DFT results

| crystal | system | theory | remark | Ea (relative to the adsorbed state) [eV] | ΔETS with reactants at infinite separation as reference [eV] | ΔE‡_rev (adsorbed products) [eV] | maximum uphill energy along the full pathway through desorption, from any state to any later one [eV] |
|---|---|---|---|---|---|---|---|
| hydroxylated α-cristobalite SiO2(101) with 4.9 single silanols per nm² | reaction O-H* + Ni(dmap)2 → O-Ni(dmap)* + Hdmap (first ligand exchange; dmap = 1-dimethylamino-2-propoxo), lateral cell area of 1.63 nm² | ωB97M-V//r2SCAN+rVV10 | r2SCAN+rVV10 missed its lab check on barriers; a lower path may exist; a spin crossing wasn't calculated | 0.20 | -1.61 | 0.36 | 1.70 |